Formula & Symmetry & Method & Result \\
\hline
potassium iron(II) fluoride (KFeF₃) & Cmmm, no. 65 & r²SCAN+U & mean K Bader volume 18.3 Å³; mean Fe Bader volume 9.2 Å³; mean F Bader volume 14.1 Å³ \\
Ba₄PSb & P4/mmm, no. 123 & r²SCAN+rVV10 & mean Ba Bader volume 33.9 Å³; mean Sb Bader volume 64.5 Å³; mean P Bader volume 44.3 Å³ \\
Sc2MgAg3 & P4/mmm & r2SCAN & mean Sc Bader volume 12.0 Å³; mean Mg Bader volume 6.7 Å³; mean Ag Bader volume 28.5 Å³ \\
NpO₈Te₂Tl₂ & P-1, no. 2 & r²SCAN+U & mean Tl Bader volume 30.9 Å³; mean Np Bader volume 14.1 Å³; mean Te Bader volume 20.7 Å³; mean O Bader volume 15.6 Å³ \\
Cu₄GeSn & Cmcm, no. 63 & r2SCAN & mean Cu Bader volume 12.3 Å³; mean Sn Bader volume 21.2 Å³; mean Ge Bader volume 15.9 Å³ \\
Y2HfAg & P4/mmm & r2SCAN & mean Y Bader volume 18.6 Å³; mean Hf Bader volume 34.6 Å³; mean Ag Bader volume 29.1 Å³ \\
Co₃In₁₆Zr₄ & P4/mmm, no. 123 & r2SCAN & mean Zr Bader volume 18.0 Å³; mean Co Bader volume 14.9 Å³; mean In Bader volume 22.9 Å³ \\
Ag₄Ba₂Ga₃Sn & P-4m2, no. 115 & r2SCAN & mean Ba Bader volume 27.0 Å³; mean Ag Bader volume 24.4 Å³; mean Ga Bader volume 21.3 Å³; mean Sn Bader volume 27.2 Å³ \\
LaMn2CmO6 & Pmc21 & r²SCAN+U & mean La Bader volume 17.4 Å³; mean Mn Bader volume 7.7 Å³; average QTAIM atomic volume of Cm 16.4 Å³; mean O Bader volume 12.1 Å³ \\
CCrNa₂O₇S & P2₁/m, no. 11 & r²SCAN+U & mean Na Bader volume 9.1 Å³; mean Cr Bader volume 11.3 Å³; mean C Bader volume 3.5 Å³; mean S Bader volume 3.6 Å³; mean O Bader volume 16.7 Å³ \\
CaGe₆Ni₄ & I-42m, no. 121 & r2SCAN & mean Ca Bader volume 12.9 Å³; mean Ni Bader volume 12.7 Å³; mean Ge Bader volume 18.1 Å³ \\
La₃Mg₃Zn₈ & Immm, no. 71 & r2SCAN & mean La Bader volume 24.0 Å³; mean Mg Bader volume 10.5 Å³; mean Zn Bader volume 23.3 Å³ \\
CdF₈Ni₂Zn & Cmmm, no. 65 & r²SCAN+U & mean Cd Bader volume 13.9 Å³; mean Zn Bader volume 8.5 Å³; mean Ni Bader volume 9.1 Å³; mean F Bader volume 13.2 Å³ \\
AlSe₂Te₃Y₆ & C2/m, no. 12 & r²SCAN+rVV10 & mean Y Bader volume 17.1 Å³; mean Al Bader volume 35.9 Å³; mean Te Bader volume 39.9 Å³; mean Se Bader volume 32.5 Å³ \\
Ir₃La₂RuSi₄ & P-4m2, no. 115 & r2SCAN & mean La Bader volume 19.9 Å³; mean Ru Bader volume 18.5 Å³; mean Ir Bader volume 21.8 Å³; mean Si Bader volume 13.3 Å³ \\
CmZr₂F₁₂ & C2/m, no. 12 & r2SCAN & average QTAIM atomic volume of Cm 14.0 Å³; mean Zr Bader volume 9.5 Å³; mean F Bader volume 13.5 Å³ \\
C₂₀H₃₂O₆ & C2, no. 5 & r²SCAN+rVV10 & mean C Bader volume 8.3 Å³; mean H Bader volume 6.6 Å³; mean O Bader volume 16.0 Å³ \\
KO₁₄P₄V₂ & P-1, no. 2 & r²SCAN+U & mean K Bader volume 19.9 Å³; mean V Bader volume 7.2 Å³; mean P Bader volume 2.8 Å³; mean O Bader volume 15.6 Å³ \\
Li₂MnS₄Sn & Pc, no. 7 & r2SCAN & mean Li Bader volume 3.7 Å³; mean Mn Bader volume 14.3 Å³; mean Sn Bader volume 18.3 Å³; mean S Bader volume 34.2 Å³ \\
Fr2RbFeF6 & Fm-3m & r²SCAN+U & mean Fr Bader volume 38.6 Å³; mean Rb Bader volume 23.6 Å³; mean Fe Bader volume 7.2 Å³; mean F Bader volume 15.6 Å³ \\
Se₈TaV₃ & R-3m, no. 166 & r²SCAN+rVV10 & mean Ta Bader volume 12.9 Å³; mean V Bader volume 9.9 Å³; mean Se Bader volume 27.3 Å³ \\
ZrTi5Mn4 & P4/mmm & r2SCAN & mean Zr Bader volume 22.4 Å³; mean Ti Bader volume 11.4 Å³; mean Mn Bader volume 17.5 Å³ \\
CrRuTaTi & P4mm, no. 99 & r2SCAN & mean Ti Bader volume 10.0 Å³; mean Ta Bader volume 14.9 Å³; mean Cr Bader volume 14.7 Å³; mean Ru Bader volume 19.4 Å³ \\
Ni2ZrTe3 & C2/m & r2SCAN & mean Ni Bader volume 14.6 Å³; mean Zr Bader volume 14.8 Å³; mean Te Bader volume 33.3 Å³ \\